DFT results

Si–Si bond rupture in aqueous medium with HF2⁻ as the etching species (silicon represented by the cluster Si(OH)3–SiH(SiH3)2) (3 extra explicit H2O, [etchant] = 1 M, associative pathway) was studied in ωB97M-V/C-PCM//B3LYP-D4 (remark: this method missed its lab check), where its G(product complex) − G(separated reactants) at 25 °C equals -102.0 kJ/mol.
Within ωB97M-V/C-PCM//B3LYP-D4, neutral Si–O bond hydrolysis in Si(OH)2F–OSi(OH)3 (SiO2 cluster model) in water (model with 2 extra explicit waters, reacting associatively in pure water) (remark: this method missed its lab check) is found to have a G(product complex) − G(separated reactants) at 25 °C of 20.3 kJ/mol.
the aqueous cleavage of the Si-O bond of Si-OH at a corner of the cage Si4O6, whose other corners bear H (a cluster model of SiO2) by water (3 further explicit waters, in pure water, associative path) was studied in r2SCAN-D4/SMD//B3LYP-D4 (remark: this method missed its lab check), where its G(product complex) − G(separated reactants) at 25 °C equals 9.1 kJ/mol.
Within r2SCAN-D4/SMD//B3LYP-D4, the aqueous cleavage of the Si-Si bond of Si(OH)F-Si on an edge of a ten-atom cage cut from silicon and capped with H, as on a (100) face (a cluster model of silicon) by acid hydrolysis with H3O⁺ (3 extra explicit H2O, [etchant] = 1 M, associative pathway) (remark: this method missed its lab check; probably too high, as the hydronium must stay beside the bond) is found to have a G(product complex) − G(separated reactants) at 25 °C of -46.2 kJ/mol.
the breaking of the Zr-O bond in a cluster model of ZrO2, Zr(OH)F2-OZr(OH)3, on reaction with HF in the aqueous phase (3 extra explicit H2O, [etchant] = 1 M, incoming ligand coordinates to the metal first) was studied in LC-ωPBE-D3(BJ)/SMD//B3LYP-D4 (remark: this method missed its lab check; includes the metal's uptake of water; the metal may hold too few waters; forms with a further bridge, which can be much lower, were left out), where its G(product complex) − G(separated reactants) at 25 °C equals -103.1 kJ/mol.
Within ωB97M-V/C-PCM//B3LYP-D4, cleavage of the B–N bond between B(NH2)2 and NHB(NH2)2 by OH⁻ (aq), cluster model of BN (3 extra explicit H2O, [etchant] = 1 M, associative pathway) (remark: this method missed its lab check) is found to have a G(product complex) − G(separated reactants) at 25 °C of 3.6 kJ/mol.
aqueous Si-Si bond cleavage of SiH(OH)-Si by F⁻ plus NH4⁺, ten-atom silicon cage capped with H, edge site, as on the (100) face (cluster model) (explicit solvation by 3 extra waters, 1 molar etchant in preassociated form, associative channel) was studied in LC-ωPBE-D3(BJ)/SMD//B3LYP-D4 (remark: this method missed its lab check), where its G(product complex) − G(separated reactants) at 25 °C equals -35.7 kJ/mol.
neutral Si–O bond hydrolysis in Si(OH)F2–OSiH3 (SiO2 cluster model) in water (model with 6 extra explicit waters, reacting associatively in pure water) was studied in PBE0-D3(BJ)/SMD//B3LYP-D4 (remark: this method missed its lab check), where its G(product complex) − G(separated reactants) at 25 °C equals 8.6 kJ/mol.